{"formula": "rutile GeO2", "sg": "P42/mnm", "case": "Fe on Ge's site, in its lowest form at each charge", "xc": "DD-r²SCAN", "remark": "the supercell may bias an open shell's anisotropy; not checked against measurements", "dE_f/dε_∥ ((001) biaxial strain, tension positive, charge state -1, EF = E_VBM) [meV/%]": -97, "first derivative of the defect formation energy with respect to tensile strain, [100] uniaxial stress, q = -1, Fermi level pinned at the top of the valence band [meV/%]": -25}
{"formula": "reaction ScBr* → Sc* + Br* on Sc/Si-terminated ScSi(010) (axes c < a < b)", "xc": "optB88-vdW//rev-vdW-DF2", "remark": "this method puts whole depositions too far uphill", "reaction energy with each species adsorbed separately [eV]": 0.48}
{"formula": "initially bare wurtzite ZnO(10-10), then modified (O replaced by 2 Cl: 1.5 per nm²)", "case": "recoil ejection of ZnCl from the surface, kick along the outward normal to the group ZnCl as a whole with ligands that it shared with its neighbours, which has 2 Zn-O, 1 Zn-Cl and 2 Cl-Zn bonds to the surface and whose Zn lies 2.85 Å below the highest atom, 1.34 nm² cell at 0 K", "xc": "HSE06 on r²SCAN geometries", "remark": "not checked against measurements", "rigid separation energy of neutral ZnCl from the surface (no atoms relaxed) [eV]": 6.92}
{"formula": "gallium(III) phosphide", "case": "diffusion of the As(P)-Vac(P) complex, path: the lowest for long-range travel, charge -1", "xc": "r2SCAN meta-GGA", "remark": "a rival form or path lies close; not checked against measurements", "migration energy Em at ΔV/V0 = -1.5% (hydrostatic) [eV]": 2.641, "migration energy Em at ΔV/V0 = +1.5% (hydrostatic) [eV]": 2.512, "activation energy for migration in the most favorable orientation, uniaxially stressed along [110] to -1% strain [eV]": 2.563, "activation energy for migration in the most favorable orientation, uniaxially stressed along [110] to +1% strain [eV]": 2.509}
{"formula": "F on O's site in amorphous In-Zn oxide (In:Zn = 5:1)", "case": "mean over sites", "xc": "HSE06 (relaxed in HSE06) + transition-state theory with r²SCAN prefactors", "remark": "a learned potential made the glass; not checked against measurements; a lower hop is often missed; one hop doesn't show how mobile it is", "lg of the lowest-barrier F migration-hop rate in s⁻¹, charge +1, at 100 °C": -8.4, "lg of the lowest-barrier F migration-hop rate in s⁻¹, charge +1, at 250 °C": -2.4, "lg of the lowest-barrier F migration-hop rate in s⁻¹, charge +1, at 400 °C": 1.0}
{"formula": "α-cristobalite SiO2(101) with 4.9 single silanols per nm²", "case": "band of the antisymmetric Si-O stretch of O bonded to two Si (one mode per cell) at the reacting site before the step O-SiH3* + H2O → O-SiH2(OH)* + H2 (earlier: SiH3(NiPr2) binds at O-H and loses NiPr2 as HNiPr2), 1.6 nm² cell", "xc": "r²SCAN+rVV10", "mean length of the bonds involved in the stretch [angstrom]": 1.618, "longitudinal interatomic force constant (Cartesian IFC) of the bond [eV/Å²]": 27.2}
{"formula": "cluster of 6 Zn atoms on the bare MgO(100) surface", "case": "unreacted with the surface", "xc": "HSE06+D3(BJ)//r²SCAN+rVV10", "remark": "the same calculation in r2SCAN+rVV10 missed its lab check; a larger cell may hold a lower, longer shape; the flat form isn't level", "heaped or upright minus flat-lying energy difference [eV]": 0.09}
{"formula": "the gas-phase abstraction Rh(MeCp)(chd) + O → Rh(cyclo[C(CH2)CHCHCHCH])(chd) + OH", "case": "chd: 1,3-cyclohexadiene", "xc": "ωB97X-D3(BJ)", "triplet-path activation entropy from the free reactants (298 K, 1 bar) [J/(mol K)]": -131.9, "ΔE_ZPE (triplet TS minus separated reactants) [kJ/mol]": -12.1}
{"formula": "O vacancy plus N close to the interface between amorphous Al2O3 and β-phase Ga2O3(-201)", "case": "1.1 Å from interface 1 on the amorphous Al2O3 side", "xc": "r2SCAN meta-GGA", "remark": "one site in one model; the glass itself may hold the carrier; the same calculation in HSE06 missed its lab check", "(+2/0) charge transition level above the VBM of β-Ga2O3 [eV]": 0.92}
{"formula": "polar Pca2_1 Hf0.5Zr0.5O2(001) slab between the Ta faces of two TaC(111) electrodes shorted together", "case": "8 cation planes thick, ordered alloy, rock-salt TaC strained to fit the film, abrupt single-domain model, polarization counted from cubic fluorite, polarized from bottom to top, with one O moved from the film's outermost layer into the electrode at the bottom interface, one per 79 Å², neutral cell, planes counted from the interface that the polarization points away from", "xc": "r²SCAN+rVV10", "remark": "not checked against measurements", "average atoms-in-molecules (AIM) charge per cation in cation layer 1 [e]": 2.29, "average atoms-in-molecules (AIM) charge per cation in cation layer 2 [e]": 2.66, "average atoms-in-molecules (AIM) charge per cation in cation layer 3 [e]": 2.67, "average atoms-in-molecules (AIM) charge per cation in cation layer 4 [e]": 2.67, "average atoms-in-molecules (AIM) charge per cation in cation layer 5 [e]": 2.67, "average atoms-in-molecules (AIM) charge per cation in cation layer 6 [e]": 2.67}
{"formula": "rutile stannic oxide", "sg": "P4_2/mnm", "case": "point defect S(O), N_defect = 1E+20 cm-3, zero defect charge", "xc": "PBEsol (partly with r²SCAN force constants) + T-matrix and Boltzmann transport", "remark": "the same calculation in r2SCAN missed its lab check", "lattice thermal conductivity perpendicular to the c axis at 300 K [W/m·K]": 25.8, "lattice thermal conductivity along the c axis at 300 K [W/m·K]": 37.5}
{"formula": "corundum (aluminium oxide)", "case": "point defect Au(Al), net spin moment: 0 μB for charge +2, 1 μB for charge +1", "xc": "HSE06 hybrid DFT", "remark": "such values missed their lab check", "emission bandwidth at 0 K for electron capture by a center of charge +2 [eV]": 0.79}
{"formula": "amorphous Ga2O3", "case": "Ga atom (bonded to 4 O; 3.15 Å from the defect) at an O vacancy holding one H (charge -1; as H on metal; the missing O was bonded to 3 Ga; nearest metals Ga at 1.7 Å, Ga at 1.9 Å, Ga at 2.1 Å, Ga at 3.1 Å and Ga at 3.3 Å)", "xc": "LAK on r²SCAN geometries", "remark": "such values missed their lab check; a learned potential made the glass; metals trap two of the electrons; includes a lasting rearrangement of the glass", "⁷¹Ga quadrupolar coupling constant C_Q [MHz]": 18.3}
{"formula": "hafnium diboride", "sg": "P6/mmm", "case": "lithium impurity atoms dissolved, chemical potentials bounded by the elemental phases or spontaneous vacancy formation, competing compounds not considered", "xc": "RPBE on r²SCAN geometries", "remark": "not checked against measurements; may not be converged with the cell's size; this route is in doubt", "activation energy for interstitial diffusion at equilibrium under Hf-rich conditions, referenced to the most stable site [eV]": 4.98, "activation energy for interstitial diffusion at equilibrium under B-rich conditions, referenced to the most stable site [eV]": 7.91}
{"formula": "zinc-blende ZnS", "sg": "F-43m", "case": "interstitial Mn", "xc": "HSE06 hybrid DFT", "remark": "a lower state may be missing; this method missed its lab check on levels", "emission FWHM at 300 K for hole capture in charge state +1 [eV]": 0.56}
{"formula": "bare Mo(110)", "case": "band of the C-H stretch of CH3 bonded to N (the higher in wavenumber of 2 such; 2 modes per cell) at the reacting site after the step SiMe3(NMe2) → SiMe3* + NMe2*, 1.1 nm² cell", "xc": "rev-vdW-DF2", "remark": "the product may have lower forms", "mean length of the bonds involved in the stretch [angstrom]": 1.110}